formula & symmetry & case & method & result \\
\hline
WMoSi2C4 & P3m1 & - & r²SCAN & a 3.097 angstrom; lattice constant c 11.06 angstrom; volumetric mass density 6.941 g/cm³; mean NN distance 1.921 angstrom; shortest interatomic distance 1.881 angstrom \\
Au3InSb2(100) surface & I4/mmm & t_film = 7.9 Å & r²SCAN & vacuum work function 4.70 eV \\
SrRuNiO6(11-20) surface & P312 & t_film = 5.0 Å & LDA+SOC & net magnetic moment μ 0.44 μB per atom \\
MgZnCd2O4 & Pmmm & - & LDA & density of electronic states g(E) within roughly 0.4 eV on either side of the Fermi level 0.114 states/eV per atom \\